Calculated properties

zinc-blende AlAs (F-43m), Mg on Al's site, charge -1, no free-carrier scattering by HSE06 (partly with r2SCAN force constants) + T-matrix and Boltzmann transport (remark: the same calculation in r2SCAN missed its lab check on dopants that give free carriers; the defect's scattering is probably a little low) => lattice thermal conductivity at 300 K (1e17 defects/cm³) 100 W/(m K), lattice thermal conductivity at 300 K (1e18 defects/cm³) 98.7 W/(m K), lattice thermal conductivity at 300 K (1e19 defects/cm³) 88.7 W/(m K), lattice thermal conductivity at 300 K (1e20 defects/cm³) 54.6 W/(m K), lattice thermal conductivity at 300 K (1e21 defects/cm³) 22.5 W/(m K)
4H-SiC (P63mc), Co on Si's site, 4H polytype, hexagonal (h) Si site, charge +1, no free-carrier scattering, averaged over directions by r2SCAN + T-matrix and Boltzmann transport (remark: this method missed its lab check on dopants that give free carriers; the defect's scattering is probably a little low) => lattice thermal conductivity at 300 K (1e17 defects/cm³) 428 W/(m K), lattice thermal conductivity at 300 K (1e18 defects/cm³) 421 W/(m K), lattice thermal conductivity at 300 K (1e19 defects/cm³) 371 W/(m K), lattice thermal conductivity at 300 K (1e20 defects/cm³) 234 W/(m K), lattice thermal conductivity at 300 K (1e21 defects/cm³) 109 W/(m K)
GaAs, yttrium substitutional on gallium (YGa), neutral, defect concentration 1 × 10²⁰ cm⁻³ by HSE06 (partly with r2SCAN force constants) + T-matrix and Boltzmann transport (remark: the same calculation in r2SCAN missed its lab check; from a small supercell, whose images affect the defect strongly) => lattice thermal conductivity at 300 K (free paths limited by boundaries to 20 nm) 5.72 W/(m K), lattice thermal conductivity at 300 K (free paths limited by boundaries to 100 nm) 10.6 W/(m K), lattice thermal conductivity at 300 K (free paths limited by boundaries to 1000 nm) 16.5 W/(m K)
α-Ga2O3 (R-3c), Ti on Ga's site, charge +1, no free-carrier scattering, 1e20 defects/cm³, averaged over directions by HSE06 (partly with r2SCAN force constants) + T-matrix and Boltzmann transport (remark: the same calculation in r2SCAN missed its lab check on dopants that give free carriers; the defect's scattering is probably a little low) => lattice thermal conductivity at 300 K (free paths limited by boundaries to 20 nm) 5.53 W/(m K), lattice thermal conductivity at 300 K (free paths limited by boundaries to 100 nm) 8.38 W/(m K), lattice thermal conductivity at 300 K (free paths limited by boundaries to 1000 nm) 12.1 W/(m K)
cubic diamond (C), manganese substitutional, defect charge +1, spin moment 2 μB, concentration 1·10²⁰ cm⁻³, neglecting scattering by free electrons and holes by r2SCAN + T-matrix and Boltzmann transport (remark: this method missed its lab check on dopants that give free carriers; leaves out scattering by the defect's spin or reorientation) => lattice thermal conductivity at 300 K (with only the defect's mass change) 680 W/(m K), lattice thermal conductivity at 300 K (with only the defect's force-constant change) 769 W/(m K)
AlN, antimony substitutional on aluminum (SbAl), charge state -2, free-carrier scattering neglected, defect concentration 1 × 10²⁰ cm⁻³, directionally averaged by HSE06 (partly with r2SCAN force constants) + T-matrix and Boltzmann transport (remark: the same calculation in r2SCAN missed its lab check on dopants that give free carriers; the defect's scattering is probably a little low; from a small supercell, whose images affect the defect strongly) => lattice thermal conductivity at 300 K (free paths limited by boundaries to 20 nm) 23.5 W/(m K), lattice thermal conductivity at 300 K (free paths limited by boundaries to 100 nm) 40.4 W/(m K), lattice thermal conductivity at 300 K (free paths limited by boundaries to 1000 nm) 54.0 W/(m K)
ZnSe by r2SCAN + Boltzmann transport (3- and 4-phonon scattering) (remark: only informally compared with measurements) => lattice thermal conductivity at 300 K (isotopically pure) 19.3 W/(m K)
ZnInGaO₄ (R3m, No. 160), phosphorus substitutional on gallium (PGa), ordered approximant, 1e20 defects/cc, each with charge +2, excl. free-carrier scattering, directional avg. by r2SCAN + T-matrix and Boltzmann transport (remark: this method missed its lab check on dopants that give free carriers; the defect's scattering is probably a little low; the real, disordered material conducts heat much less well) => lattice thermal conductivity at 300 K (with only the defect's force-constant change) 21.0 W/(m K)
MgO, antimony substitutional on magnesium (SbMg), +3 charge state, 1 × 10²⁰ defects per cm³, excluding phonon scattering by free carriers by PBEsol (partly with r2SCAN force constants) + T-matrix and Boltzmann transport (remark: the same calculation in r2SCAN missed its lab check on dopants that give free carriers; the defect's scattering is probably a little low) => lattice thermal conductivity at 300 K (free paths limited by boundaries to 20 nm) 15.1 W/(m K), lattice thermal conductivity at 300 K (free paths limited by boundaries to 100 nm) 22.2 W/(m K), lattice thermal conductivity at 300 K (free paths limited by boundaries to 1000 nm) 28.7 W/(m K)
InAs, tellurium substitutional on arsenic (TeAs), charge state +1, free-carrier scattering neglected by PBEsol (partly with r2SCAN force constants) + T-matrix and Boltzmann transport (remark: the same calculation in r2SCAN missed its lab check on dopants that give free carriers; the defect's scattering is probably a little low; the host's gap nearly or wholly closes in this functional) => lattice thermal conductivity at 300 K (1e17 defects/cm³) 20.8 W/(m K), lattice thermal conductivity at 300 K (1e18 defects/cm³) 20.7 W/(m K), lattice thermal conductivity at 300 K (1e19 defects/cm³) 19.8 W/(m K), lattice thermal conductivity at 300 K (1e20 defects/cm³) 15.4 W/(m K), lattice thermal conductivity at 300 K (1e21 defects/cm³) 8.32 W/(m K)
zinc-blende GaSb (F-43m), Ge on Ga's site, charge +1, no free-carrier scattering, 1e20 defects/cm³ by HSE06 (partly with r2SCAN force constants) + T-matrix and Boltzmann transport (remark: the same calculation in r2SCAN missed its lab check on dopants that give free carriers; the defect's scattering is probably a little low; the change in the bonds probably reaches beyond the atoms calculated) => lattice thermal conductivity at 300 K (with only the defect's force-constant change) 38.5 W/(m K)
GaN, boron substitutional on nitrogen (BN), charge state +4, off-site B (interstitial–vacancy-like), free-carrier scattering neglected, defect concentration 1×10²⁰ cm⁻³, directionally averaged by HSE06 (partly with r2SCAN force constants) + T-matrix and Boltzmann transport (remark: the same calculation in r2SCAN missed its lab check on dopants that give free carriers; from a small supercell, whose images affect the defect strongly; the force constants are rough) => lattice thermal conductivity at 300 K (with only the defect's mass change) 238 W/(m K)
monoclinic HfO₂, silicon substitutional on hafnium (SiHf), neutral, Si relaxed off-center, directionally averaged by PBEsol (partly with r2SCAN force constants) + T-matrix and Boltzmann transport (remark: the same calculation in r2SCAN missed its lab check; the host's anharmonic force constants fit less well than usual; rough, as an atom is too loosely held to be harmonic) => lattice thermal conductivity at 300 K (1e17 defects/cm³) 13.1 W/(m K), lattice thermal conductivity at 300 K (1e18 defects/cm³) 12.9 W/(m K), lattice thermal conductivity at 300 K (1e19 defects/cm³) 11.6 W/(m K), lattice thermal conductivity at 300 K (1e20 defects/cm³) 7.43 W/(m K), lattice thermal conductivity at 300 K (1e21 defects/cm³) 2.58 W/(m K)
sapphire (Al₂O₃), yttrium substitutional on aluminum (YAl), neutral, defect concentration 1 × 10²⁰ cm⁻³ by r2SCAN + T-matrix and Boltzmann transport (remark: this method missed its lab check) => lattice thermal conductivity at 300 K (perpendicular to c) 28.1 W/(m K), lattice thermal conductivity at 300 K (along c) 28.3 W/(m K)
InP, tantalum substitutional on indium (TaIn), neutral defect with 2 unpaired electrons, concentration 1 × 10²⁰ cm⁻³ by PBEsol (partly with r2SCAN force constants) + T-matrix and Boltzmann transport (remark: the same calculation in r2SCAN missed its lab check; leaves out scattering by the defect's spin or reorientation; from a small supercell, whose images affect the defect strongly) => lattice thermal conductivity at 300 K (with only the defect's mass change) 29.1 W/(m K), lattice thermal conductivity at 300 K (with only the defect's force-constant change) 30.2 W/(m K)
c-BN, nickel substitutional on boron (NiB), charge q = 0, 2S = 3 by PBEsol (partly with r2SCAN force constants) + T-matrix and Boltzmann transport (remark: the same calculation in r2SCAN missed its lab check; leaves out scattering by the defect's spin or reorientation; from a small supercell, whose images affect the defect strongly) => lattice thermal conductivity at 300 K (1e17 defects/cm³) 864 W/(m K), lattice thermal conductivity at 300 K (1e18 defects/cm³) 834 W/(m K), lattice thermal conductivity at 300 K (1e19 defects/cm³) 696 W/(m K), lattice thermal conductivity at 300 K (1e20 defects/cm³) 373 W/(m K), lattice thermal conductivity at 300 K (1e21 defects/cm³) 118 W/(m K)
diamond-cubic Ge (Fd-3m), H on Ge's site, charge -3, H relaxed off the site, like an interstitial beside a vacancy, no free-carrier scattering, 1e20 defects/cm³ by PBEsol (partly with r2SCAN force constants) + T-matrix and Boltzmann transport (remark: the same calculation in r2SCAN missed its lab check on dopants that give free carriers; rough, as its electronic state depends on the k-points; the host's gap nearly or wholly closes in this functional; rough, as an atom is too loosely held to be harmonic; sensitive to a small gap between the defect's levels) => lattice thermal conductivity at 300 K (with only the defect's mass change) 42.8 W/(m K), lattice thermal conductivity at 300 K (with only the defect's force-constant change) 12.3 W/(m K)
zinc-blende BAs, carbon interstitial defect (Cᵢ), q = +1, S = 1/2, n_def = 1 × 10²⁰ cm⁻³, no scattering by free electrons or holes by r2SCAN + T-matrix and Boltzmann transport (remark: this method missed its lab check on dopants that give free carriers; leaves out scattering by the defect's spin or reorientation) => lattice thermal conductivity at 300 K (with only the defect's force-constant change, as if it had no mass) 160 W/(m K)
GaP, tungsten substitutional on gallium (WGa), defect conc. 1E20/cm3, q = +1, 2 unpaired e⁻, excl. free-carrier scattering by PBEsol (partly with r2SCAN force constants) + T-matrix and Boltzmann transport (remark: the same calculation in r2SCAN missed its lab check on dopants that give free carriers; leaves out scattering by the defect's spin or reorientation; from a small supercell, whose images affect the defect strongly) => lattice thermal conductivity at 300 K (with only the defect's mass change) 35.7 W/(m K)
zinc-blende AlP (F4̄3m, No. 216), fluorine substitutional on phosphorus (FP), charge state +2, off-center F, free-carrier scattering neglected by HSE06 (partly with r2SCAN force constants) + T-matrix and Boltzmann transport (remark: the same calculation in r2SCAN missed its lab check on dopants that give free carriers; the defect's scattering is probably a little low) => lattice thermal conductivity at 300 K (1e17 defects/cm³) 105 W/(m K), lattice thermal conductivity at 300 K (1e18 defects/cm³) 102 W/(m K), lattice thermal conductivity at 300 K (1e19 defects/cm³) 84.3 W/(m K), lattice thermal conductivity at 300 K (1e20 defects/cm³) 40.8 W/(m K), lattice thermal conductivity at 300 K (1e21 defects/cm³) 14.2 W/(m K)